{"formula": "Cs3Mo2Cl9", "sg": "P63/mmc, no. 194", "xc": "r²SCAN+U+rVV10", "modulus of elasticity in shear [GPa]": 9, "elastic modulus [GPa]": 23}
{"formula": "BaAg2CuV2O8", "sg": "P-1", "xc": "r2SCAN meta-GGA", "modulus of elasticity in shear [GPa]": 23, "elastic modulus [GPa]": 61}
{"formula": "Zr6NiGa2", "sg": "P-62m, no. 189", "xc": "r2SCAN meta-GGA", "modulus of elasticity in shear [GPa]": 55, "elastic modulus [GPa]": 141}
{"formula": "Ca12PtV7O32", "sg": "P1, no. 1", "xc": "r2SCAN meta-GGA", "modulus of elasticity in shear [GPa]": 29, "elastic modulus [GPa]": 78}
{"formula": "Zr2TcIn", "sg": "Fm-3m, no. 225", "xc": "r2SCAN meta-GGA", "modulus of elasticity in shear [GPa]": 39, "elastic modulus [GPa]": 106}
{"formula": "TaMn3", "sg": "P3m1, no. 156", "xc": "r2SCAN meta-GGA", "modulus of elasticity in shear [GPa]": 103, "elastic modulus [GPa]": 233}
{"formula": "ZrPt5Ga", "sg": "P4/mmm, no. 123", "xc": "r2SCAN meta-GGA", "modulus of elasticity in shear [GPa]": 89, "elastic modulus [GPa]": 235}
{"formula": "Y3Pt2In3", "sg": "P-62m, no. 189", "xc": "r2SCAN meta-GGA", "modulus of elasticity in shear [GPa]": 39, "elastic modulus [GPa]": 101}